First-principles data

Formula & Space group & Theory & Result \\
\hline
BaDy2O4 & Pnma & r2SCAN0 & static dielectric constant 16.8 \\
Sr3AlN3 & P63/m & hybrid DFT (HSE06) & lattice thermal conductivity along a at 300 K by the Boltzmann equation in HSE06 3.89 W/(m K); lattice thermal conductivity along b at 300 K by the Boltzmann equation in HSE06 3.89 W/(m K); lattice thermal conductivity along c at 300 K by the Boltzmann equation in HSE06 6.58 W/(m K); free path beyond which half of the heat is carried at 300 K by the Boltzmann equation in HSE06 45.0 nm; mean lattice thermal conductivity with one isotope of each element at 300 K by the Boltzmann equation in HSE06 4.80 W/(m K); share of the heat-carrying phonons' scattering that is by four-phonon collisions at 300 K by the Boltzmann equation in HSE06 6.5 % \\